Q: What does DFT (PBEsol) give for Zr7TaHg8 [I4/mmm] (middle pair)?
A: The N(E) within ~0.4 eV of EF is 0.880 states/eV per atom and the pair interaction energy E_int (negative values indicate attraction) is -0.039 eV.

Task: estimate the r2SCAN+SOC result for a neutral platinum-site vacancy (site 1 of 3) in rhombohedral Pt5Cu3 [R-3m] (32 atoms per supercell).
Answer: N(E) within ~0.4 eV of EF 0.713 states/eV per atom

Q: What does DFT (PBEsol) give for substitutional lutetium on the ruthenium site in CsCl-type RuAl (1/16 substitution)?
A: The N(E) within ~0.4 eV of EF is 0.756 states/eV per atom.

Q: What does DFT (PBEsol) give for neutral antisite scandium on the tin sublattice in hexagonal Sc10Sn3Sb3 [P-62m] (32 atoms per supercell)?
A: The N(E) within ~0.4 eV of EF is 0.986 states/eV per atom.

Task: estimate the r2SCAN meta-GGA result for a neutral niobium-site vacancy in monoclinic LaNb2Ni9 [C2/m] (36 atoms per supercell).
Answer: N(E) within ~0.4 eV of EF 1.060 states/eV per atom

Task: estimate the DFT (PBEsol) result for substitutional rhenium on the manganese site in tetragonal MnGaGe [P4/nmm] (1/8 substitution).
Answer: N(E) within ~0.4 eV of EF 0.548 states/eV per atom, degree of spin polarisation around EF -38.04 %, total spin magnetic moment of the cell 12.85 μ_B and largest local spin magnetic moment μ_spin 2.100 μ_B

Task: estimate the DFT (PBEsol) result for a two-dimensional structure of MnAsS4.
Answer: N(E) within ~0.4 eV of EF 0.284 states/eV per atom, degree of spin polarisation around EF -49.73 % and largest local spin magnetic moment μ_spin 2.217 μ_B

Q: What does r2SCAN meta-GGA give for neutral antisite aluminum on the lanthanum sublattice in cubic LaMnAl3 [Pm-3m] (40 atoms per supercell)?
A: The N(E) within ~0.4 eV of EF is 0.366 states/eV per atom.

Q: What does r2SCAN meta-GGA give for tetragonal Ti5Cu2Ni [I4/mmm] (remark: doubtful: the average over energy may be far from the value at the Fermi level itself, and can even change the other way)?
A: The N(E) within ~0.4 eV of EF is 1.481 states/eV per atom.

Q: What does DFT (PBEsol) give for a neutral oxygen-site vacancy in tetragonal Sr2CuO2ClI [I4mm] (35 atoms per supercell)?
A: The N(E) within ~0.4 eV of EF is 0.108 states/eV per atom.

Task: estimate the MS-PBEl result for CrHfCN [P3m1].
Answer: N(E) within ~0.4 eV of EF 0.228 states/eV per atom, degree of spin polarisation around EF 47.67 % and largest local spin magnetic moment μ_spin 2.741 μ_B

Q: What does DFT (PBEsol) give for substitutional bismuth on the scandium site in NiAs-type ScTe (1/18 substitution)?
A: The N(E) within ~0.4 eV of EF is 0.771 states/eV per atom.